| Crystal | Case | Functional | Remark | Energetically favoured charge state with EF at the top of the Si0.5Ge0.5 valence band [e] | Stable charge state at the CBM of Si0.5Ge0.5 [e] |
|---|---|---|---|---|---|
| Si dangling bond (Ge, O, Si back bonds) near the interface in HfO2/SiO2/Si0.5Ge0.5(001) strained to match Si | 0.4 Å into the Si0.5Ge0.5 from interface 4, the lower (001) face of Si0.5Ge0.5 against SiO2 | DFT-r2SCAN | one site in one model; shallow levels aren't counted | 0.00 | -1 |
| interstitial H near the SiO2/Si0.5Ge0.5(001) interface, with the Si0.5Ge0.5 strained to Si | 0.4 Å into the amorphous SiO2 from interface 1, bonded to 1 Si at charge +1, bonded to 1 Si at charge -1 | TASK | one site in one model; shallow levels aren't counted; includes a wider rearrangement of the stack | 1 | -1 |
| Ge vacancy near the interface of pseudomorphic Si0.5Ge0.5 on Si(001) | 2.1 Å into the Si0.5Ge0.5 from interface 1, at a site bonded to 2 Ge + 2 Si | HISS | one site in one model; shallow levels aren't counted | 0.00 | -2 |